Relaxed structures from a DFT study of the gas-phase insertion Sn(CH3)4 + SiCl2 → Sn(SiCl2CH3)(CH3)3

They can include metastable forms and fragments. Learned potentials proposed many of the starting structures.

A free molecule (4 C, 2 Cl, 12 H, 1 Si and 1 Sn atoms, singlet), relaxed in ωB97X-D3(BJ):
20
pbc="F F F"
Sn -0.195 0.315 -0.627
C 0.339 -1.274 -1.95
H -0.383 -2.1 -1.869
H 0.345 -0.915 -2.99
H 1.341 -1.662 -1.711
C -2.103 1.099 -1.163
H -2.387 1.911 -0.478
H -2.868 0.312 -1.107
H -2.079 1.496 -2.189
C 1.281 1.855 -0.712
H 1.047 2.65 0.012
H 2.279 1.454 -0.48
H 1.309 2.297 -1.719
C 1.103 -1.363 2.511
H 1.939 -0.648 2.551
H 1.413 -2.238 1.918
H 0.874 -1.696 3.535
Si -0.383 -0.564 1.739
Cl -0.946 1.013 2.953
Cl -1.925 -1.942 1.777
